Q: What does DFT (LDA) give for ZrIrHg in Cmcm?
A: The ρ is 15.12 g/cm^3, the energy relative to competing phases is 81 meV atom⁻¹ and the density of states at the Fermi energy is 0.33 per eV per atom.